## Y5PtZn4 (space group P4/mmm), (110) surface, 5.0 Å film
GGA-PBEsol results
density of electronic states g(E) within roughly 0.2 eV on either side of the Fermi level: 1.236 states/eV per atom

## AuAg3 (space group Cmcm, #63), (110) surface, 9.9 Å film
GGA-PBEsol results
work function Φ: 4.41 eV